Task: estimate the HSE06@PBE result for cubic CaKO6TaZr (F-43m) (at p = 4 GPa).
Answer: computed band gap 4.66 eV

In the lab, Fe3Al (Fm-3m) shows a saturation moment per atom of 1.3 μB.
Task: estimate the r²SCAN+rVV10 result for L12 triiron aluminide (FM state).
Answer: magnetization M 1.79 Bohr magnetons per atom

Q: What does PBEsol give for trigonal Mg6S4SeTe (P3m1)?
A: The single-crystal elastic constant C13 is 35.33 GPa, the single-crystal elastic constant C33 is 79.20 GPa, the single-crystal elastic constant C44 is 13.09 GPa, the Hill-averaged Poisson ratio is 0.358, the polycrystalline longitudinal sound velocity is 5.169 km s⁻¹ and the transverse elastic wave velocity in the polycrystal is 2.430 km s⁻¹.

Task: estimate the r2SCAN result for orthorhombic Si4TaTi3 (Pmmm) (+4.5% equibiaxial strain in (001)).
Answer: cell parameter a 3.741 Å, unit cell dimension b 4.573 Å, unit-cell edge length c 7.224 Å, ρ_calc 5.870 g/cm3, avg. NN distance r_NN 2.594 Å and shortest Ta nearest-neighbour distance 2.622 Å

Q: What does PBEsol give for Ba3CdF8 (Pm)?
A: The atomic volume is 16.5 Å^3/atom.

Task: estimate the rev-vdW-DF2 result for monoclinic PbSSi2 (Cm) (at p = 3 GPa).
Answer: atomic volume 21.0 Å^3/atom

Task: estimate the PBEsol result for rhombohedral HgMgSeTe (R3m) (remark: without LO-TO splitting).
Answer: highest-frequency Γ mode without LO–TO splitting 248 cm-1

Task: estimate the revPBE result for La2NiLiSb4 (P-4m2) (+1% biaxial strain in the (100) plane).
Answer: density of electronic states g(E) within roughly 0.2 eV on either side of the Fermi level 0.433 states/eV per atom